SSe4Sn2Te3Ti2 (space group P1), under +2.4% shear between [010] and [001] by optPBE-vdW (remark: doubtful: the gap is so narrow that the bands may be crossed or inverted) → calculated minimum direct energy gap 0.310 eV